Calculated properties

C/Zr(0001) (single adatom); DFT (PBEsol) (remark: the adatom is metastable, as it's lower once it enters or rearranges the surface); distance to the nearest Zr atom (at its lowest site) 2.11 Å; height above the clean surface's outermost atom (at its lowest site) 0.21 Å; magnitude of its Hirshfeld spin moment (at its lowest site) 0.00 μB